DFT results

We ran HSE06 on r2SCAN geometries on an In atom (bonded to 4 O and 2 H; to 5 O without the defect; 1.81 Å from the defect) at an O vacancy holding two H (charge 0; as two H on metals; the missing O was bonded to 3 In and 1 Zn; nearest metals In at 1.8 Å, Zn at 2.0 Å, In at 2.2 Å, In at 2.6 Å and Ga at 3.5 Å) in amorphous InGaZnO4 (remark: such values missed their lab check, which had only other elements; a learned potential made the glass; includes a lasting rearrangement of the glass) and found that its ¹¹⁵In quadrupolar coupling constant C_Q is 245 MHz. When an In atom (bonded to 5 O; to 4 O without the defect; 3.37 Å from the defect) at interstitial H (charge -1; as H on metal; nearest metals In at 1.8 Å, In at 1.9 Å, Ga at 3.1 Å, In at 3.2 Å and In at 3.4 Å) in a-In-Ga-O (cation ratio In:Ga = 3:1) is calculated with DFT-r2SCAN (remark: such values missed their lab check, which had only other elements; a learned potential made the glass; usually not the lowest form at this charge; includes a lasting rearrangement of the glass), the ¹¹⁵In quadrupolar coupling constant C_Q is -424 MHz and the quadrupolar asymmetry is 0.57.